Simulation summary

According to rev-vdW-DF2 with HSE06 band edges, a calcium atom occupying a beryllium lattice site in α-beryllium oxide (with the pure elements as reservoirs) (remark: not converged with the cell's size; not checked against measurements) has a defect formation energy E^f for a mid-gap Fermi level of 3.37 eV and a stable charge state q at midgap E_F of 0.00 e.
At the HSE level, an iridium atom occupying a titanium lattice site in tetragonal barium titanate (P4mm) (with the pure elements as reservoirs) (remark: the perfect host is probably unstable at 0 K; a hybrid suits this metal reservoir poorly; not checked against measurements) shows a defect formation energy E^f for a mid-gap Fermi level of 7.94 eV, a stable charge state q at midgap E_F of 0.00 e, a ΔE_f(q = +3) with the Fermi energy at the VBM of 4.74 eV, a ΔE_f(q = +2) with the Fermi energy at the VBM of 5.00 eV, a ΔE_f(q = +1) with the Fermi energy at the VBM of 6.29 eV and a ΔE_f(q = 0) with the Fermi energy at the VBM of 7.94 eV.
According to r2SCAN with HSE06 band edges, a vanadium atom occupying a tantalum lattice site in anosovite-type tantalum(V) nitride (on the 8f site with 6 N neighbours at a mean 2.09 Å, with chemical potentials relative to the elements of -1.69 eV for V and -1.68 eV for Ta) (remark: not checked against measurements) has a defect formation energy E^f for a mid-gap Fermi level of 1.67 eV.
At the HSE level, interstitial Ru in Ga3AlP4 (P-43m) (an ordered alloy, with the pure elements as reservoirs) (remark: a lower state may be missing; a hybrid suits this metal reservoir poorly; not checked against measurements) shows a defect formation energy E^f for a mid-gap Fermi level of 2.45 eV, a stable charge state q at midgap E_F of 0.00 e, a ΔE_f(q = +2) with the Fermi energy at the VBM of 0.80 eV, a ΔE_f(q = +1) with the Fermi energy at the VBM of 1.37 eV, a ΔE_f(q = 0) with the Fermi energy at the VBM of 2.45 eV and a ΔE_f(q = -1) with the Fermi energy at the VBM of 4.46 eV.
At the rev-vdW-DF2 with HSE06 band edges level, a niobium atom occupying an aluminum lattice site in cubic ordered In0.25Al0.75P (P-43m) (an ordered alloy, with the pure elements as reservoirs) (remark: not checked against measurements) shows a defect formation energy E^f for a mid-gap Fermi level of 2.35 eV and a stable charge state q at midgap E_F of 1 e.
According to rev-vdW-DF2 with HSE06 band edges, the magnesium interstitial in monoclinic BiSbTe3 (P2/m) (an ordered alloy, with the pure elements as reservoirs) (remark: an unsure finite-size correction; a lower state may be missing; not checked against measurements) has a defect formation energy E^f for a mid-gap Fermi level of -0.74 eV and a stable charge state q at midgap E_F of 2 e.
According to rev-vdW-DF2 with HSE06 band edges, a boron atom occupying a tantalum lattice site in Aurivillius-phase strontium bismuth tantalate (Cmc21) (with the pure elements as reservoirs) (remark: not checked against measurements) has a defect formation energy E^f for a mid-gap Fermi level of 5.51 eV and a stable charge state q at midgap E_F of -2 e.
At the HSE level, As on Te's site in Bi3SbTe6 (R-3m) (an ordered alloy, on the 6c site with 3 Bi neighbours at a mean 3.07 Å, with the pure elements as reservoirs) (remark: not checked against measurements) shows a defect formation energy E^f for a mid-gap Fermi level of 0.71 eV, a stable charge state q at midgap E_F of -1 e and a ΔE_f(q = -1) with the Fermi energy at the VBM of 1.07 eV.
At the rev-vdW-DF2 with HSE06 band edges level, a scandium atom occupying a dysprosium lattice site in cubic dysprosium oxide (on the 8a site with 6 O neighbours at a mean 2.28 Å, with the pure elements as reservoirs) (remark: the guest's 4f shell is frozen; not checked against measurements) shows a defect formation energy E^f for a mid-gap Fermi level of 0.03 eV and a stable charge state q at midgap E_F of 0.00 e.
At the HSE level, a gold atom occupying a tantalum lattice site in ferroelectric lithium tantalate (R3c) (with the pure elements as reservoirs) (remark: a hybrid suits this metal reservoir poorly; not checked against measurements) shows a defect formation energy E^f for a mid-gap Fermi level of 12.71 eV, a stable charge state q at midgap E_F of -2 e, a ΔE_f(q = +4) with the Fermi energy at the VBM of 9.89 eV, a ΔE_f(q = +3) with the Fermi energy at the VBM of 10.39 eV, a ΔE_f(q = +2) with the Fermi energy at the VBM of 11.04 eV and a ΔE_f(q = +1) with the Fermi energy at the VBM of 11.91 eV.
According to rev-vdW-DF2 with HSE06 band edges, a beryllium atom occupying a zinc lattice site in cubic ordered Mg0.125Zn0.875Se (F-43m) (an ordered alloy, on the 24g site with 4 Se neighbours at a mean 2.46 Å, with the pure elements as reservoirs) (remark: not checked against measurements) has a defect formation energy E^f for a mid-gap Fermi level of -0.13 eV and a stable charge state q at midgap E_F of 0.00 e.
According to HSE, the lithium interstitial in zinc-blende cadmium telluride (with the pure elements as reservoirs) (remark: a lower state may be missing; not checked against measurements) has a defect formation energy E^f for a mid-gap Fermi level of -1.12 eV, a stable charge state q at midgap E_F of 1 e and a ΔE_f(q = +1) with the Fermi energy at the VBM of -1.91 eV.
According to HSE, an yttrium atom occupying an aluminum lattice site in rhombohedral lanthanum aluminate (with the pure elements as reservoirs) (remark: a hybrid suits this metal reservoir poorly; not checked against measurements) has a defect formation energy E^f for a mid-gap Fermi level of 1.60 eV, a stable charge state q at midgap E_F of 0.00 e, a ΔE_f(q = +1) with the Fermi energy at the VBM of 1.27 eV and a ΔE_f(q = 0) with the Fermi energy at the VBM of 1.60 eV.
At the r2SCAN+rVV10 with HSE06 band edges level, Pd on Al's site in In3AlAs4 (P-43m) (an ordered alloy, with the pure elements as reservoirs) (remark: not checked against measurements) shows a defect formation energy E^f for a mid-gap Fermi level of 2.56 eV and a stable charge state q at midgap E_F of 0.00 e.
At the r2SCAN with HSE06 band edges level, a nitrogen atom occupying an oxygen lattice site in C-type lanthanum oxide (with the pure elements as reservoirs) (remark: not checked against measurements) shows a defect formation energy E^f for a mid-gap Fermi level of 5.29 eV and a stable charge state q at midgap E_F of -1 e.
According to rev-vdW-DF2 with HSE06 band edges, K on Ge's site in Ge4Se3S (P-1) (an ordered alloy, on the 2i site with 1 S + 2 Se neighbours at a mean 2.53 Å, with the pure elements as reservoirs) (remark: not checked against measurements) has a defect formation energy E^f for a mid-gap Fermi level of -1.50 eV and a stable charge state q at midgap E_F of -1 e.
At the rev-vdW-DF2 with HSE06 band edges level, the chromium interstitial in tetragonal ordered AlSb0.5As0.5 (P-4m2) (an ordered alloy, with the pure elements as reservoirs) (remark: a lower state may be missing; not checked against measurements) shows a defect formation energy E^f for a mid-gap Fermi level of 1.96 eV and a stable charge state q at midgap E_F of 1 e.
At the rev-vdW-DF2 with HSE06 band edges level, the platinum interstitial in cubic aluminum phosphide (with the pure elements as reservoirs) (remark: a lower state may be missing; not checked against measurements) shows a defect formation energy E^f for a mid-gap Fermi level of 1.45 eV and a stable charge state q at midgap E_F of 0.00 e.
According to rev-vdW-DF2 with HSE06 band edges, a titanium atom occupying an aluminum lattice site in tetragonal ordered In0.5Al0.5P (P-4m2) (with the pure elements as reservoirs) (remark: not checked against measurements) has a defect formation energy E^f for a mid-gap Fermi level of 0.89 eV and a stable charge state q at midgap E_F of 0.00 e.
According to r2SCAN with HSE06 band edges, the nickel interstitial in zircon-type hafnium silicate (with the pure elements as reservoirs) (remark: a lower state may be missing; not checked against measurements) has a defect formation energy E^f for a mid-gap Fermi level of 3.53 eV and a stable charge state q at midgap E_F of 1 e.
At the HSE level, a chromium atom occupying a magnesium lattice site in orthorhombic ordered Mg0.5Zn0.5O (Pmc21) (an ordered alloy, with the pure elements as reservoirs) (remark: a hybrid suits this metal reservoir poorly; not checked against measurements) shows a defect formation energy E^f for a mid-gap Fermi level of 1.35 eV, a stable charge state q at midgap E_F of 1 e, a ΔE_f(q = +2) with the Fermi energy at the VBM of -2.44 eV, a ΔE_f(q = +1) with the Fermi energy at the VBM of -0.59 eV and a ΔE_f(q = 0) with the Fermi energy at the VBM of 2.67 eV.
At the HSE level, a bismuth atom occupying a magnesium lattice site in tetragonal ordered Mg0.5Zn0.5Se (P-4m2) (an ordered alloy, with the pure elements as reservoirs) (remark: a lower state may be missing; not checked against measurements) shows a defect formation energy E^f for a mid-gap Fermi level of 3.29 eV, a stable charge state q at midgap E_F of 1 e, a ΔE_f(q = +1) with the Fermi energy at the VBM of 1.81 eV, a ΔE_f(q = 0) with the Fermi energy at the VBM of 4.13 eV and a ΔE_f(q = -1) with the Fermi energy at the VBM of 6.97 eV.
At the HSE level, Re on Ge's site in Ge4SeS3 (P-1) (an ordered alloy, on the 2i site with 2 S + 1 Se neighbours at a mean 2.48 Å, with the pure elements as reservoirs) (remark: a hybrid suits this metal reservoir poorly; not checked against measurements) shows a defect formation energy E^f for a mid-gap Fermi level of 1.42 eV, a stable charge state q at midgap E_F of -1 e, a ΔE_f(q = +1) with the Fermi energy at the VBM of 1.19 eV, a ΔE_f(q = 0) with the Fermi energy at the VBM of 1.53 eV and a ΔE_f(q = -1) with the Fermi energy at the VBM of 2.24 eV.
According to r2SCAN+rVV10 with HSE06 band edges, a beryllium atom occupying a germanium lattice site in cristobalite-like germanium diselenide (I-42d) (with the pure elements as reservoirs) (remark: not checked against measurements) has a defect formation energy E^f for a mid-gap Fermi level of 0.09 eV and a stable charge state q at midgap E_F of -2 e.